Simulation summary

1. amorphous SiO2 surface with an OH density of 4.1 nm⁻², reaction O-[C10H23Si]* + HfCp(NMe2)3 → O-Hf(C5H5)(NMe2)2* + [C10H23Si]NMe2 (HfCp(NMe2)3 = (cyclopentadienyl)tris(dimethylamido)hafnium) at a full inhibitor layer of (dimethylamino)dimethyl(octyl)silane (bound by SiMe2(nOct)(NMe2) + H* → SiC10H23* + C2H7N; 2.8 per nm²), 1.45 nm² cell, gas at 10 Pa: transition-state theory on r2SCAN+rVV10 (remark: not checked against measurements; a higher saddle may lie on the way; a spectator ligand has slipped on or left its metal; an unconfirmed saddle; one patch of a glass that a learned potential made; the separated products may be too high; the slab has a lower form; with estimated vibrations) log10 of the net rate per site in s⁻¹ at 150 °C, ignoring competing reactions -36.7, log10 of the net rate per site in s⁻¹ at 250 °C, ignoring competing reactions -30.6, log10 of the net rate per site in s⁻¹ at 350 °C, ignoring competing reactions -26.5
2. TiN (100), bare, reaction SiC3H9* + Cl* → SiC2H6Cl* + CH3* at a full inhibitor layer of chlorotrimethylsilane (bound by SiMe3Cl → SiC3H9* + Cl*; 2.2 per nm²), 1.78 nm² cell: transition-state theory on r2SCAN+rVV10 (remark: this method missed its lab check on layers' densities and losses; faster ways of decomposing weren't searched; the product can fall back, so it assumes a further step that takes 1 s; the products may lie far above their lowest places; with estimated vibrations) log10 of the net rate per site in s⁻¹ at 150 °C, ignoring competing reactions -5.7, log10 of the net rate per site in s⁻¹ at 250 °C, ignoring competing reactions -4.6, log10 of the net rate per site in s⁻¹ at 350 °C, ignoring competing reactions -3.9, log10 of the net rate per site in s⁻¹ at 450 °C, ignoring competing reactions -3.4